Computed values

Within DFT-PBEsol, the neutral point defect V_Hf (next to 6 N) in CHf3N2 (space group P-3m1) (24 atoms per supercell) is found to have a density of states within about 0.4 eV of the Fermi level of 0.166 states/eV per atom.

The point defect Sb_Sn in Cl3Mg2PSn (space group P4/mmm) (substitution level 1/4) was studied in DFT-PBE, where its density of states within about 0.4 eV of the Fermi level equals 0.160 states/eV per atom.